r2SCAN + SOC gives PbMgSi2O6 in C2/c a spin splitting of the valence band of 0.00 meV, a valence-band spin-splitting strength αv of 0.00 eV Å, a spin-orbit-induced spin splitting in the conduction band of 0.00 meV and a CB spin-splitting coefficient α of 0.00 eV Å.

r2SCAN + SOC gives GeHNa in P2₁/m, monoclinic a spin splitting of the valence band of 0.00 meV, a valence-band spin-splitting strength αv of 0.00 eV Å, a spin-orbit-induced spin splitting in the conduction band of 0.00 meV and a CB spin-splitting coefficient α of 0.00 eV Å.

r2SCAN + SOC predicts that C17H16N4 in Pc has a spin splitting of the valence band of 0.00 meV and a spin-orbit-induced spin splitting in the conduction band of 0.00 meV.

r2SCAN + SOC predicts that AgBO2 in C2/m has a spin splitting of the valence band of 0.00 meV, a valence-band spin-splitting strength αv of 0.00 eV Å, a spin-orbit-induced spin splitting in the conduction band of 0.00 meV and a CB spin-splitting coefficient α of 0.00 eV Å.

r2SCAN + SOC gives Al₁₁NaO₁₇ in R3m, rhombohedral a spin splitting of the valence band of 0.00 meV and a spin-orbit-induced spin splitting in the conduction band of 0.00 meV.

r2SCAN + SOC predicts that Ca₃F₁₀Rb₄ in I4/mmm, tetragonal has a spin splitting of the valence band of 0.00 meV, a valence-band spin-splitting strength αv of 0.00 eV Å, a spin-orbit-induced spin splitting in the conduction band of 0.00 meV and a CB spin-splitting coefficient α of 0.00 eV Å.

r2SCAN + SOC gives CsH₉K₂Mg₃ in R-3m, rhombohedral a spin splitting of the valence band of 0.00 meV, a valence-band spin-splitting strength αv of 0.00 eV Å, a spin-orbit-induced spin splitting in the conduction band of 0.00 meV and a CB spin-splitting coefficient α of 0.00 eV Å.

r2SCAN + SOC gives ScVCo2Sb2 in Pmn21 a spin splitting of the valence band of 0.00 meV, a valence-band spin-splitting strength αv of 0.11 eV Å, a spin-orbit-induced spin splitting in the conduction band of 12 meV and a CB spin-splitting coefficient α of 0.19 eV Å.

r2SCAN + SOC predicts that BaCa₂O₁₂Y₆ in P-6, hexagonal has a spin splitting of the valence band of 0.00 meV and a spin-orbit-induced spin splitting in the conduction band of 0.00 meV.

r2SCAN + SOC gives LiHgSCl in R3m a spin splitting of the valence band of 21 meV, a valence-band spin-splitting strength αv of 0.72 eV Å, a spin-orbit-induced spin splitting in the conduction band of 5 meV and a CB spin-splitting coefficient α of 0.51 eV Å.

r2SCAN + SOC predicts that CuVS3 in Pnma has a spin splitting of the valence band of 0.00 meV, a valence-band spin-splitting strength αv of 0.00 eV Å, a spin-orbit-induced spin splitting in the conduction band of 0.00 meV and a CB spin-splitting coefficient α of 0.00 eV Å.

r2SCAN + SOC predicts that Br₅RbSrZn in C2/c, monoclinic has a spin splitting of the valence band of 0.00 meV, a valence-band spin-splitting strength αv of 0.00 eV Å, a spin-orbit-induced spin splitting in the conduction band of 0.00 meV and a CB spin-splitting coefficient α of 0.00 eV Å.

r2SCAN + SOC predicts that BiCl₆K₃ in P2₁/c, monoclinic has a spin splitting of the valence band of 0.00 meV, a valence-band spin-splitting strength αv of 0.00 eV Å, a spin-orbit-induced spin splitting in the conduction band of 0.00 meV and a CB spin-splitting coefficient α of 0.00 eV Å.

r2SCAN + SOC predicts that Cs₂Te₂Zn in Ibam, orthorhombic has a spin splitting of the valence band of 0.00 meV, a valence-band spin-splitting strength αv of 0.00 eV Å, a spin-orbit-induced spin splitting in the conduction band of 0.00 meV and a CB spin-splitting coefficient α of 0.00 eV Å.

r2SCAN + SOC predicts that Cs₃KS₈W₂ in P-3m1, trigonal has a spin splitting of the valence band of 0.00 meV, a valence-band spin-splitting strength αv of 0.00 eV Å, a spin-orbit-induced spin splitting in the conduction band of 0.00 meV and a CB spin-splitting coefficient α of 0.00 eV Å.

r2SCAN + SOC gives CuGeIrS₄ in Imma, orthorhombic a spin splitting of the valence band of 0.00 meV, a valence-band spin-splitting strength αv of 0.00 eV Å, a spin-orbit-induced spin splitting in the conduction band of 0.00 meV and a CB spin-splitting coefficient α of 0.00 eV Å.

r2SCAN + SOC predicts that C32H28N2S4 in P-1 has a spin splitting of the valence band of 0.00 meV, a valence-band spin-splitting strength αv of 0.00 eV Å, a spin-orbit-induced spin splitting in the conduction band of 0.00 meV and a CB spin-splitting coefficient α of 0.00 eV Å.

r2SCAN + SOC predicts that AuCuS₃Se in P2₁/m, monoclinic has a spin splitting of the valence band of 0.00 meV, a valence-band spin-splitting strength αv of 0.00 eV Å, a spin-orbit-induced spin splitting in the conduction band of 0.00 meV and a CB spin-splitting coefficient α of 0.00 eV Å.

r2SCAN + SOC gives CrF6 in R-3 a spin splitting of the valence band of 0.00 meV, a valence-band spin-splitting strength αv of 0.00 eV Å, a spin-orbit-induced spin splitting in the conduction band of 0.00 meV and a CB spin-splitting coefficient α of 0.00 eV Å.

r2SCAN + SOC predicts that CaGeTe₂ in P4/mmm, tetragonal has a spin splitting of the valence band of 0.00 meV, a valence-band spin-splitting strength αv of 0.00 eV Å, a conduction-band spin-orbit splitting ΔSO of 0.19 eV, a spin-orbit-induced spin splitting in the conduction band of 0.00 meV and a CB spin-splitting coefficient α of 0.00 eV Å.

r2SCAN + SOC gives Ca₂Li₂O₇Si₂ in P6₁22, hexagonal a spin splitting of the valence band of 3 meV and a spin-orbit-induced spin splitting in the conduction band of 0.00 meV.

r2SCAN + SOC predicts that hexagonal antiperovskite Ba₃BiN has a spin splitting of the valence band of 0.00 meV, a valence-band spin-splitting strength αv of 0.00 eV Å, a spin-orbit-induced spin splitting in the conduction band of 0.00 meV and a CB spin-splitting coefficient α of 0.00 eV Å.

r2SCAN + SOC gives C₄₀H₂₄F₄N₂O₈Rh₂ in P-1, triclinic a spin splitting of the valence band of 0.00 meV, a valence-band spin-splitting strength αv of 0.00 eV Å, a spin-orbit-induced spin splitting in the conduction band of 0.00 meV and a CB spin-splitting coefficient α of 0.00 eV Å.

r2SCAN + SOC gives KNaNb₂O₆ in Pm, monoclinic a spin splitting of the valence band of 0.00 meV and a spin-orbit-induced spin splitting in the conduction band of 0.00 meV.